DFT results

Task: estimate the r²SCAN result for Sc₂AlF₉ (#164) (remark: without LO-TO splitting).
Answer: highest zone-center phonon frequency 698 cm⁻¹

Task: estimate the PBEsol on HSE06 bands result for n-type carriers in anatase TiO₂ (#141) (remark: The power factor isn't converged with the carriers' mesh of wavevectors).
Answer: highest phonon energy 112 meV

Q: What does r²SCAN give for Li₆ZnO₄ (#137)?
A: The formation energy is -1.94 eV per atom.

Q: What does r2SCAN+rVV10 give for Sr₄SbNTe (#63) (at 600 kelvin)?
A: The cubic forces at classical thermal displacements percent of harmonic is 24, the four phonon percent of heat carrying phonons scattering is 20 and the tunnelling percent of conductivity is 17.

Q: What does r2SCAN and r2SCAN+rVV10 give for C12H6N2O4Pb (Pmn21) (remark: signs depend on the cell's orientation)?
A: The electrons' part of the Pockels coefficient (r33) is -1.42 pm/V, the electrons' part of the Pockels coefficient (r23) is 0.81 pm/V, the electrons' part of the Pockels coefficient (r42) is 0.66 pm/V, the electrons' part of the Pockels coefficient (r13) is 0.36 pm/V and the electrons' part of the Pockels coefficient (r51) is 0.55 pm/V.

Q: What does r2SCAN and r2SCAN+rVV10 give for CaMg₂SbAs (#156) (remark: signs depend on the cell's orientation)?
A: The ions' part of the Pockels coefficient (r33) is 0.63 pm/V, the ions' part of the Pockels coefficient (r22) is -0.12 pm/V, the ions' part of the Pockels coefficient (r51) is 0.16 pm/V and the ions' part of the Pockels coefficient (r13) is 0.06 pm/V.

Task: estimate the HSE06 with spin–orbit coupling result for p-type carriers in YCu₂ScO₂Se₂ (#99).
Answer: highest power factor over relaxation time (300 K) 26 ×10¹⁰ W/(m K² s), highest power factor over relaxation time (600 K) 63 ×10¹⁰ W/(m K² s) and highest power factor over relaxation time (900 K) 85 ×10¹⁰ W/(m K² s)

Task: estimate the r2SCAN+U and HSE06 result for ZnFeAlO₄ (#74).
Answer: electronic permittivity 3.94, ionic permittivity 7.55, refractive index 1.99, birefringence 0.096, reflectance below the gap 0.109 and electronic polarisability 8.35 Å³ per formula unit

Q: What does r²SCAN give for DyZn₁₂ (#139)?
A: The highest phonon energy is 35 meV.

Q: What does r2SCAN+rVV10 give for As₂Se₂S (#12)?
A: The nearest neighbours (As–S) is 2.31 Å and the nearest neighbours (As–Se) is 2.44 Å.

Task: estimate the r2SCAN with spin–orbit coupling result for p-type carriers in Al(SO₄)F (#15).
Answer: Seebeck coefficient at 900 K (doping 1e+18 per cm³) 826 μV/K, Seebeck coefficient at 900 K (doping 1e+19 per cm³) 627 μV/K, Seebeck coefficient at 900 K (doping 1e+20 per cm³) 429 μV/K and Seebeck coefficient at 900 K (doping 1e+21 per cm³) 234 μV/K

Task: estimate the r2SCAN with spin–orbit coupling result for AgCd₂AlO₄ (#121) (remark: The undoped crystal's own electrons and holes change the coefficient by 10 μV/K or more up to 10¹⁸ per cm³ at 300 K, up to 10²⁰ at 600 K and up to 10²⁰ at 900 K, and the second set's often at heavier doping and lower temperature too. Those values, of which some even have their sign reversed, hang on the gap, and on giving electrons and holes the same relaxation time. r2SCAN usually makes a gap too narrow. HSE06 gives these bands a gap of 1.34 eV).
Answer: undoped Seebeck coefficient with scattering by density of states (300 K) -367 μV/K, undoped Seebeck coefficient with scattering by density of states (600 K) -177 μV/K and undoped Seebeck coefficient with scattering by density of states (900 K) -127 μV/K

Q: What does HSE give for La3Ga5O12 (Ia-3d)?
A: The electronic permittivity is 3.77, the refractive index is 1.94, the birefringence is 0.000, the reflectance below the gap is 0.103 and the electronic polarisability is 29.1 Å³ per formula unit.

Q: What does r2SCAN with spin–orbit coupling give for p-type carriers in Cu₂ZnSiTe₃S (#8) (remark: The undoped crystal's own electrons and holes change the coefficient by 10 μV/K or more up to 10¹⁸ per cm³ at 600 K and up to 10¹⁹ at 900 K, and the second set's often at heavier doping and lower temperature too. Those values, of which some even have their sign reversed, hang on the gap, and on giving electrons and holes the same relaxation time. r2SCAN usually makes a gap too narrow. HSE06 gives these bands a gap of 1.02 eV)?
A: The Seebeck coefficient at 300 K (doping 1e+18 per cm³) is 403 μV/K, the Seebeck coefficient at 300 K (doping 1e+19 per cm³) is 220 μV/K, the Seebeck coefficient at 300 K (doping 1e+20 per cm³) is 98 μV/K and the Seebeck coefficient at 300 K (doping 1e+21 per cm³) is 61 μV/K.

Task: estimate the r²SCAN result for Sr₄LaO(BO₃)₃ (#8).
Answer: elastic constant (C44) 20.3 GPa, elastic constant (C55) 36.3 GPa, elastic constant (C66) 42.0 GPa, elastic constant (C15) 1.7 GPa, elastic constant (C25) 1.4 GPa and elastic constant (C35) 4.6 GPa

Task: estimate the r²SCAN result for Ba₂LaF₆ (#71) (at 300 kelvin).
Answer: lattice thermal conductivity (a) 3.0 W/(m K), lattice thermal conductivity (b) 2.9 W/(m K) and lattice thermal conductivity (c) 3.1 W/(m K)

Task: estimate the r²SCAN result for PdNb2O6 (C2/c).
Answer: mean on site force constant (Pd) 324 N/m, mean on site force constant (Nb) 461 N/m and mean on site force constant (O) 219 N/m

Q: What does r²SCAN give for LaWO4Cl (Pnma)?
A: The cohesive energy with spin-orbit coupling is 6.32 eV/atom.

Q: What does HSE06 with spin–orbit coupling give for n-type carriers in Sn₃(PO₄)F₃ (#146)?
A: The Seebeck coefficient at 900 K (doping 1e+18 per cm³) is -791 μV/K, the Seebeck coefficient at 900 K (doping 1e+19 per cm³) is -593 μV/K, the Seebeck coefficient at 900 K (doping 1e+20 per cm³) is -395 μV/K and the Seebeck coefficient at 900 K (doping 1e+21 per cm³) is -196 μV/K.

Q: What does r²SCAN give for Hg-1223 (Ba₂Ca₂Cu₃HgO₈) (at 300 kelvin)?
A: The lattice thermal conductivity (a) is 4.6 W/(m K), the lattice thermal conductivity (b) is 4.6 W/(m K) and the lattice thermal conductivity (c) is 1.9 W/(m K).

Task: estimate the HSE result for BaSn(SO₄)₂ (#147).
Answer: electronic permittivity 2.87, refractive index 1.69, birefringence 0.027, reflectance below the gap 0.066 and electronic polarisability 17.4 Å³ per formula unit

Q: What does r2SCAN+rVV10 and r2SCAN give for ZnGa₂Te₃Se (#1)?
A: The electron Frohlich coupling is 0.306, the electron polaron binding is 7.8 meV, the electron polaron mass is 0.22 m_e, the hole Frohlich coupling is 0.444, the hole polaron binding is 11 meV and the mean longitudinal polar phonon is 25 meV.

Q: What does r²SCAN give for Ba₃Sc₂TeO₉ (#186)?
A: The rms displacement at 298 K (O, c) is 0.099 Å and the rms displacement at 298 K (O, perpendicular to c) is 0.102 Å.

Task: estimate the r²SCAN result for BaZrSi3O9 (P-6c2).
Answer: rms displacement at 298 K (O, c) 0.104 Å and rms displacement at 298 K (O, perpendicular to c) 0.091 Å